First-principles data

| Compound | Symmetry | Method | Remark | Result |
|---|---|---|---|---|
| In3Ga3Sb2As3P | Cm | HSE06 hybrid DFT | - | directionally averaged hole effective mass (harmonic mean) 0.102 m_e; In3Ga3Sb2P4–In3Ga3Sb2As4 mixing energy (Cm endmembers as reference) 5.031 meV per atom |
| tetragonal AgAuZnSiSe4 | I-4 | r2SCAN meta-GGA | doubtful | directionally averaged hole effective mass (harmonic mean) 0.193 m_e |
| Mg5HgO6 | P-3m1 | DFT-LDA | - | directionally averaged hole effective mass (harmonic mean) 2.977 m_e |
| tetragonal ZnSc2SnN4 | I-4 | TM | doubtful | directionally averaged hole effective mass (harmonic mean) 2.206 m_e |